Computed values

Task: estimate the r2SCAN result for AlB4N5 [I-4m2, No. 119].
Answer: electron effective mass m* 0.49 m0

Task: estimate the r2SCAN result for Al5NPAs3 [R3m, No. 160].
Answer: electron effective mass m* 0.16 m0

Task: estimate the HISS result for RbCl2 [I4/mmm, No. 139] (under biaxial strain of -1.5% in the (110) plane).
Answer: electron effective mass m* 1.36 m0

Q: What does MS-PBEl give for CSe2 [Pa-3, No. 205] (at 0.5 gigapascals)?
A: The electron effective mass m* is 1.74 m0.

Task: estimate the rVV10 result for C10H8I2N2Pt [C2/c, No. 15] (at 1.5 gigapascals) (remark: doubtful: the cell may not be fully relaxed).
Answer: electron effective mass m* 2.68 m0

Task: estimate the PBEsol result for YSc2AlN4 [C2/m] (remark: doubtful: the gap is so narrow that the bands may be inverted).
Answer: electron effective mass m* 0.26 m0

Q: What does LDA give for In3Ga4AlP8 [Pm, No. 6]?
A: The electron effective mass m* is 0.11 m0.

Task: estimate the HSE06+D3 result for C14H12Cl6Si2 [P-1] (+1.5% biaxial strain in the (001) plane) (remark: doubtful: two programs disagree under rVV10).
Answer: electron effective mass m* 2.29 m0

Q: What does PBEsol give for Sr3V2O8 [R-3m]?
A: The electron effective mass m* is 2.00 m0.

Q: What does N12 give for CaZrO3 [R-3c, No. 167]?
A: The electron effective mass m* is 0.77 m0.

Task: estimate the GLLB-SC result for Al6Te2Se3S [P3m1, No. 156] (+2% biaxial (0001) strain at constant perpendicular cell length).
Answer: electron effective mass m* 0.50 m0

Q: What does r2SCAN give for Mg4Zn3O7 [R3m, No. 160] (under biaxial strain of -4.5% in the (11-20) plane)?
A: The electron effective mass m* is 0.39 m0.